First-principles data

* GaP, complex formed by Si incorporated on the Ga sublattice and a H interstitial defect, charge +1, spin 1/2, about C3v symmetry, nucleus: P with 4 Ga at 2.34 to 2.36 Å, 3.56 Å from the atom with the most spin, mean of 3 alike: DD-PBE0 on HSE06 geometries (remark: this charge is never the stable one; the isotropic part lacks core polarization) isotropic ³¹P hyperfine coupling constant 30.4 MHz, ³¹P anisotropic hyperfine coupling constant b (A∥ = a + 2b) 3.97 MHz